Calculated properties

According to rev-vdW-DF2, Ni(CH2CHCH2)2 adsorbed on Al/Ni-terminated NiAl(110) precovered with 2.1 CH2CHCH2 per nm² (0.94 nm² cell) (remark: this method missed its lab check on clean surfaces) has an energy of adsorption (negative = exothermic) of -0.79 eV and a coverage-induced change in adsorption energy from the clean surface (positive if weaker) of 0.17 eV.
At the rev-vdW-DF2 level, Ir(acac)(CO)2 adsorbed on Ir(211) precovered with 7.7 NH per nm² (1.82 nm² cell, acac: acetylacetonate) (remark: this method missed its lab check on clean surfaces; it may split as it lands) shows an energy of adsorption (negative = exothermic) of -2.18 eV and a coverage-induced change in adsorption energy from the clean surface (positive if weaker) of 2.17 eV.
According to RPBE-D3//r2SCAN+rVV10, CF2 adsorbed on bare diamond(100), with symmetric dimers (2×1) (coverage 0.99 per nm², intact) (remark: the same calculation in r2SCAN+rVV10 missed its lab check) has an adsorption energy, defined as E(adsorbate/surface) − E(surface) − E(free adsorbate) of -3.23 eV.
At the rev-vdW-DF2 level, SiH3(NMe2) adsorbed on TiN(111), with a full layer of F in the places of the next N (coverage 1.08 × 10¹⁴ cm⁻², molecular state) (remark: not checked against measurements; an idealized termination) shows an adsorption energy, defined as E(adsorbate/surface) − E(surface) − E(free adsorbate) of -0.37 eV.
According to optB88-vdW//rev-vdW-DF2, CH3 adsorbed on Si-terminated PtSi(011) (axes b < a < c) precovered with 3.8 CH3 per nm² (slab area 1.58 × 10⁻¹⁴ cm² per cell) (remark: the same calculation in rev-vdW-DF2 missed its lab check on clean surfaces) has an energy of adsorption (negative = exothermic) of -2.90 eV and a coverage-induced change in adsorption energy from the clean surface (positive if weaker) of 0.09 eV.
According to ωB97M-V//r2SCAN+rVV10, W(CO)6 adsorbed on monolayer WS2 (freestanding) (coverage 0.72 × 10¹⁴ cm⁻², molecular state) (remark: not checked against measurements) has an adsorption energy, defined as E(adsorbate/surface) − E(surface) − E(free adsorbate) of -0.45 eV.
According to rev-vdW-DF2, SiH3CH3 adsorbed on Si-terminated C54-TiSi2(111) precovered with 5.9 I per nm² (1.36 nm² cell) (remark: this method missed its lab check on clean surfaces; the layer has a lower arrangement that the search missed) has an energy of adsorption (negative = exothermic) of -0.34 eV.
At the rev-vdW-DF2 level, AlH3(N(CH3)3) adsorbed on Mo(110) precovered with 2.3 acac per nm² (1.75 nm² cell, acac: acetylacetonate) (remark: this method missed its lab check on clean surfaces; it may split as it lands; the layer has a lower arrangement that the search missed) shows an energy of adsorption (negative = exothermic) of -2.93 eV.
According to rev-vdW-DF2, O2 adsorbed on Ru(10-15) precovered with 1.8 (Cp) per nm² (1.69 nm² cell) (remark: this method missed its lab check on clean surfaces; the program warned about an electronic state; an adsorbed state may be short-lived; only a state on top of the layer, and a chemisorbed one may have been missed; it may split as it lands) has an energy of adsorption (negative = exothermic) of -0.21 eV.
According to optB88-vdW//rev-vdW-DF2, CO on Si-precovered (10.4 nm⁻²), Si-terminated NiSi2(111) (slab area 1.15 × 10⁻¹⁴ cm² per cell) (remark: the same calculation in rev-vdW-DF2 missed its lab check on clean surfaces) has an energy of adsorption (negative = exothermic) of -0.25 eV.
At the r2SCAN+rVV10 level, acetic acid adsorbed on α-cristobalite SiO2(101) with 4.9 Cl per nm² (coverage 0.61 × 10¹⁴ cm⁻², molecular state) (remark: not checked against measurements) shows an adsorption energy, defined as E(adsorbate/surface) − E(surface) − E(free adsorbate) of -0.46 eV.
According to RPBE//rev-vdW-DF2, Co(Me-amd)2 adsorbed on Si-terminated CoSi2(111) precovered with 16.1 Si per nm² (1.49 nm² cell, Me-amd: N,N'-dimethylacetamidinate) (remark: the same calculation in rev-vdW-DF2 missed its lab check on clean surfaces) has an energy of adsorption (negative = exothermic) of -1.56 eV and a coverage-induced change in adsorption energy from the clean surface (positive if weaker) of 0.23 eV.
At the RPBE//rev-vdW-DF2 level, CH3 adsorbed on Al-terminated RuAl(100) precovered with 1.9 tmm per nm² (1.07 nm² cell, tmm: trimethylenemethane) (remark: the same calculation in rev-vdW-DF2 missed its lab check on clean surfaces) shows an energy of adsorption (negative = exothermic) of -1.98 eV and a coverage-induced change in adsorption energy from the clean surface (positive if weaker) of 0.05 eV.
According to r2SCAN+rVV10//rev-vdW-DF2, Al(CH3)2Cl/I-covered γ-TiAl(110) (Al-terminated, 6.6 I/nm²) (slab area 1.37 × 10⁻¹⁴ cm² per cell) (remark: the same calculation in rev-vdW-DF2 missed its lab check on clean surfaces; the surface itself rearranges; the layer rearranges into a higher form than its reference, and a lower one may exist; an adsorbed state may be short-lived; may include a further rebuilding of the surface; the slab's lower magnetic state isn't used) has an energy of adsorption (negative = exothermic) of -0.88 eV.
According to rev-vdW-DF2//r2SCAN+rVV10, N2O adsorbed on bare In0.5Ga0.5As(110) (coverage 0.69 per nm², intact) (remark: the same calculation in r2SCAN+rVV10 missed its lab check; the alloy is an ordered stand-in) has an adsorption energy, defined as E(adsorbate/surface) − E(surface) − E(free adsorbate) of -0.24 eV.
According to ωB97M-V//r2SCAN+rVV10, C2H4 on amorphous HfO2 (6.7 F per nm²) (coverage 0.84 × 10¹⁴ cm⁻², molecular state) (remark: not checked against measurements; one small patch, and a learned potential made the glass; the surface is metastable, as it has a lower form) has an adsorption energy, defined as E(adsorbate/surface) − E(surface) − E(free adsorbate) of -0.62 eV.
According to r2SCAN+rVV10, adsorbed WF6 on fluorinated bixbyite-phase Y2O3(111) with an F density of 9.3 nm⁻² (coverage 0.52 × 10¹⁴ cm⁻², molecular state) (remark: not checked against measurements; one of several forms of this termination) has an adsorption energy, defined as E(adsorbate/surface) − E(surface) − E(free adsorbate) of -2.46 eV.
At the RPBE//rev-vdW-DF2 level, the I-precovered (4.8 atoms/nm²) Si termination of tetragonal WSi2(112) with one Cl adatom added (slab area 1.24 × 10⁻¹⁴ cm² per cell) (remark: the same calculation in rev-vdW-DF2 missed its lab check on clean surfaces; the surface itself rearranges; the layer rearranges into a higher form than its reference, and a lower one may exist) shows an energy of adsorption (negative = exothermic) of -1.98 eV and a coverage-induced change in adsorption energy from the clean surface (positive if weaker) of 1.51 eV.
At the ωB97M-V//r2SCAN+rVV10 level, (benzene)(1,3-cyclohexadiene)ruthenium adsorbed on bare Cu2O(111) (coverage 0.81 per nm², intact) (remark: not checked against measurements; partly dissociated, with a bond stretched by over 18%; the surface is metastable, as it has a lower form) shows an adsorption energy, defined as E(adsorbate/surface) − E(surface) − E(free adsorbate) of -1.64 eV.
At the r2SCAN+rVV10//rev-vdW-DF2 level, CuI on Al-terminated theta-phase CuAl2(001) with a preadsorbed CH3CH(CH2)CH3 density of 3.4 × 10¹⁴ cm⁻² (slab area 1.46 × 10⁻¹⁴ cm² per cell) (remark: the same calculation in rev-vdW-DF2 missed its lab check on clean surfaces; the surface itself rearranges) shows an energy of adsorption (negative = exothermic) of -3.66 eV and a coverage-induced change in adsorption energy from the clean surface (positive if weaker) of -0.15 eV.
According to r2SCAN+rVV10//rev-vdW-DF2, Rh(acac)(CO)2 adsorbed on Rh(211) precovered with 5.6 CH3 per nm² (1.78 nm² cell, acac: acetylacetonate) (remark: the same calculation in rev-vdW-DF2 missed its lab check on clean surfaces; the slab's lower magnetic state isn't used) has an energy of adsorption (negative = exothermic) of -2.97 eV.
At the optB88-vdW//rev-vdW-DF2 level, SiCl4 adsorbed on Ru/Si-terminated CsCl-type RuSi(110) precovered with 16.5 Ru per nm² (slab area 0.97 × 10⁻¹⁴ cm² per cell) (remark: the same calculation in rev-vdW-DF2 missed its lab check on clean surfaces; the program warned about an electronic state) shows an energy of adsorption (negative = exothermic) of -0.75 eV.
According to rev-vdW-DF2, adsorbed H2O on the Al-terminated ZrAl3(110) slab in the D0₂₃ structure (remark: this method missed its lab check) has an energy of adsorption (negative = exothermic) of -0.59 eV.
At the HSE06-D3//r2SCAN+rVV10 level, ClF3 adsorbed on the (0001) face of β-Si3N4 carrying 6.0 × 10¹⁴ cm⁻² OH and 6.0 × 10¹⁴ cm⁻² NH (coverage 0.67 × 10¹⁴ cm⁻², molecular state) (remark: not checked against measurements; the surface is metastable, as it has a lower form; at best metastable, as a reacted form is lower in r2SCAN+rVV10) shows an adsorption energy, defined as E(adsorbate/surface) − E(surface) − E(free adsorbate) of -0.43 eV.